crystal & space group & case & functional & remark & minimum gallium-nitrogen bond length at the dislocation core [Å] & maximum Ga–N bond length at the dislocation core [Å] \\
\hline
Ga1 N1 & P63mc & threading edge dislocation (TED), Burgers vector 1/3⟨11-20⟩, line along [0001], glide plane (1-100), core structure: 8 ring, dipole array with cores 18 Å apart & r2SCAN meta-GGA & not checked against measurements & 1.82 & 2.22 \\